Computed values

With r2SCAN+rVV10, we obtain for the reaction Al-N-H* + SiH2I2 → Al-N-SiH2I* + HI (next cycle's ligand exchange; following N-H* + AlMe3 → N-AlMe2* + CH4 and then N-AlMe2* + NH3 → N-AlMe(NH2)* + CH4 and then N-AlMe(NH2)* + NH3 → N-Al(NH2)2* + CH4; the grafted Al is bonded to one N and two NH2 of the surface) on β-Si3N4(0001) (NH2: 6.0/nm², NH: 6.0/nm²) (simulation box cross-sectional area: 1.50 nm2) a reaction-induced change in the cell's outward surface dipole, with any gaseous byproduct removed, relative to the surface before the step of -0.53 e Å. Calculations on an S atom (bonded to 4 F, and to Ir of the surface) of intact adsorbed SF4 on Ir(111)-(2×2)-O (θ = 1/4, fcc sites) (surface concentration Γ = 0.98 nm⁻²) with r2SCAN on r2SCAN+rVV10 geometries (remark: at best metastable, as a reacted form is lower) yield a Bader atomic charge q(S) in the electronic ground state of 2.55 e, a Bader charge on core-ionised S, counting the hole's positive charge of 1.82 e and a Bader electrons gained by the adsorbate upon core-hole creation (overestimates the charge transfer) of 0.92. With r²SCAN, we obtain for molybdenum at the coincidence-lattice interface of iridium (111) with the titanium-terminated (111) face of TiN (lowest-energy site, one solute atom per 1.02 nm², 16:13 surface unit cell match, twist angle 13.9°, TiN strain 0.8% and 0.8%) (remark: an idealized interface, with no sites tried inside the TiN) a distance between the molybdenum solute and its closest iridium neighbor of 2.68 Å, a Bader charge of the Mo solute of 1.20 e, an atomic magnetic moment of the Mo solute, Hirshfeld partitioning of 0.00 Bohr magnetons and a Voronoi volume of the Mo solute of 14.2 Å^3. With r²SCAN, we obtain for a Ga atom (bonded to 4 O; 3.18 Å from the defect) at interstitial H (charge -1; as H on metal; nearest metals Ga at 1.7 Å, Ga at 1.8 Å, Ga at 2.6 Å, Ga at 2.9 Å and Ga at 3.2 Å) in am-Ga2O3 (remark: such values missed their lab check; a learned potential made the glass; usually not the lowest form at this charge) a gallium-71 quadrupolar coupling C_Q of -23.8 MHz and a η_Q of 0.89. With ωB97M-V//ωB97X-D3(BJ), we obtain for the gas-phase dissociation Mn(iPr-amd)2⁻ → Mn(iPr-amd) + iPr-amd⁻ (iPr-amd: N,N'-diisopropylacetamidinato) (remark: not checked against measurements; the ion is at best metastable) an energy change on dissociation at 0 K of 1.64 eV. Calculations on an Al adatom on bare TiC(100) with r2SCAN+rVV10 (remark: this method missed its lab check on barriers) yield a hopping diffusion barrier E_hop along the lowest-barrier direction of 0.527 eV. With PBEsol on r2SCAN geometries, we obtain for Ir_{i} migration in NiSi [Pnma, No. 62] (b is the shortest and c the longest lattice vector) (remark: not checked against measurements) an energy barrier for migration parallel to [010] of 3.11 eV, an upper bound on the migration barrier within the (001) plane of 3.52 eV, an E_m (3D), upper bound of 3.52 eV, a highest saddle-point energy along the Ir diffusion path relative to bulk Ir of 3.55 eV, a ΔE (true interstitial − most stable form, on a host atom's site) of 2.11 eV and an activation energy for migration as a true interstitial, with no stop on a host atom's site of 1.52 eV. With DD-r2SCAN, we obtain for Ca on the Ga site complexed with Mn on the Ga site in GaN (total spin moment of 2 μB in the +1 charge state and 3 μB in the 0 charge state) a ΔQ (+1/0) of 1.40 amu^½ Å and a peak atomic displacement for the +1/0 charge-state pair of 0.13 Å. With r2SCAN-D4//ωB97X-D3(BJ), we obtain for gaseous AuCl3 (name: gold trichloride) an electron affinity (adiabatic) of 4.36 eV. Calculations on an ordered monolayer of the carboxylic acid C9H18O2 (R-COOH → RCOO* + ½ H2, R = octyl) on Pd(111) (clean surface) with optB88-vdW on rev-vdW-DF2 geometries (remark: this kind of calculation missed its lab check; r2SCAN+rVV10's magnetism here may be an artefact) yield a molecular areal density of lowest energy per molecule (candidates 3.81, 4.36 and 5.09) of 3.81 molecules/nm². With HISS, we obtain for interstitial hydrogen in amorphous indium gallium zinc oxide (In:Ga:Zn = 2:2:1) (Δμ = 0 relative to ½H2, E_F = CBM, sample 6 with 168 atoms) (remark: a learned potential made the glass; not checked against measurements) a formation energy at the most stable site in charge state -1 (hydride only at charge -1) of -0.14 eV. With rev-vdW-DF2, we obtain for the reaction Ni(dmap)* → Ni* + dmap* on Al-terminated Ni2Al3(10-11) (dmap: 1-dimethylamino-2-propoxide) (remark: an earlier saddle may be higher) a Ni-O bond length in the transition state (breaking bond) of 2.66 Å, an abs(ν_imag) at the TS, rigid slab of 99 1/cm, a q_ads(TS), net Bader charge of -2.68 e and a ΔZPE‡ (forward) of -0.01 eV.